Simulation summary

| formula | symmetry | case | functional | remark | result |
|---|---|---|---|---|---|
| Y6HfTiO2 | P4/mmm | 1 + 1 superlattice | BEEF-vdW | doubtful: it includes the strain energy of another functional's geometry | ΔH_f -1.04 eV atom⁻¹ |
| ordered Ta₀.₅Nb₀.₅RuCoAl | P4̄m2 | 2/2 SL | SOGGA | - | magnetic moment 0.24 μB/atom |
| FeRhPt | I4mm | - | DFT-LDA | not the ground state | magnetic moment 0.85 μB/atom |
| ordered Cs₀.₅Rb₀.₅AgCdSe₂ | P4̄m2 | 2/2 SL | DD-PBE0 | - | theoretical electronic band gap 1.57 eV |
| Cs2Cd2SbBi | P4mm | - | LAK | doubtful: the k-mesh, or the interpolation on it, may be too coarse | density of states within about 0.4 eV of the Fermi energy 0.109 states/eV per atom |
| MnFe | Cmcm | - | r²SCAN | - | mean atomic volume 10.2 Å³ per atom |
| SrCaMg2Cu4 | P4/mmm | 1 + 1 superlattice | revTPSS | - | density of states within about 0.4 eV of the Fermi energy 0.437 states/eV per atom |
| Al2SbAs | Cmmm | 1 + 1 superlattice | r²SCAN | - | E_onset (α = 10 μm⁻¹) 2.751 eV; power reflection coefficient at 589 nm 30.70 %; refractive index at 589 nm 3.483; k at 589 nm 0.069; refractive index at 193 nm 1.153; k at 193 nm 2.590 |